DFT results

the (101̄0) hexagonal Cd₃S₂Se surface (P6₃mc) (10.9 Å film) was studied in LDA, where its conduction band minimum below the vacuum level equals 4.84 eV.
Within LDA, trigonal Ru₅Ir₂Ni₃ (P3m1) is found to have a near-Fermi-level density of states (DOS, window half-width ≈ 0.4 eV) of 1.197 states/eV per atom, a near-EF spin polarization of -12.90 % and a largest atomic spin magnetic moment of 0.464 μ_B.
Within HSE06, a neutral Mg-on-Ti antisite (Mg_{Ti}) in tetragonal MgTi₄O₈ (I4̄m2) (26-atom cell) (remark: doubtful: a missing or small moment may come from starting with too little spin, or none) is found to have a near-Fermi-level density of states (DOS, window half-width ≈ 0.4 eV) of 0.194 states/eV per atom.
SrRhZn (P4/nmm) was studied in PBEsol (remark: without LO-TO splitting), where its maximum zone-center phonon frequency (no LO-TO splitting) equals 221 1/cm.
Sr2Si2S3O3 (Fmmm) was studied in PBEsol, where its cell volume per atom equals 14.6 Å³/atom.
Within AM05, the (100) orthorhombic Ba₆Mg₅Ag surface (Cmmm) (9.0 Å film) is found to have a calculated energy gap of 0.00 eV.
A neutral Sr self-interstitial (Srᵢ) in tetragonal Sr₄Bi₂Sb (I4̄2d) (28-atom cell, from the pure elements) was studied in HSE06 (remark: doubtful: it includes the strain energy of another functional's geometry), where its E_f equals 0.11 eV.
the (100) orthorhombic Mn₃B₄ surface (Immm) (7.3 Å film) was studied in HSE06, where its magnetic moment equals 1.26 μB per atom.
A neutral Nb-on-Ta antisite (Nb_{Ta}) in rhombohedral Ta₆Nb (R3̄) (35-atom cell, Ta-rich) was studied in r2SCAN+SOC (remark: doubtful: it includes the strain energy of another functional's geometry), where its E_f equals -0.05 eV.
tetragonal Mn₅FeCo₄ (P4/mmm) was studied in MEAM (force field), where its lowest optical phonon frequency at Γ (imaginary shown as negative) equals 78.85 1/cm.
Within r2SCAN+rVV10, Ni-site Au (Au_{Ni}) (next to 2 Co, 3 Ni and 6 Si) in orthorhombic Co₃Ni₃Si₄ (Pmm2) (1 in 12) (remark: doubtful: it includes the strain energy of another functional's geometry) is found to have an energy of substitution of 1.15 eV.
Ag3MnP2O8 (P-1) was studied in PBEsol+DMFT, where its long-time d-shell moment in the paramagnet (maximum over sites) equals 3.916 μ_B and its maximum equal-time d-shell moment equals 3.985 μ_B.